We ran DFT-LDA on a neutral Ti-on-In antisite in Ti4ZnInO2 in P-6m2 (32-atom cell, from the pure elements) (remark: doubtful: it includes the strain energy of another functional's geometry) and found that its defect formation energy is -0.18 eV.
When neutral Y on the La site (Y_La) in orthorhombic La2YPt4Ga3 in C222, No. 21 (supercell size: 30 atoms, reference: pure elements) is calculated with GGA-PBEsol, the defect formation energy is 0.10 eV.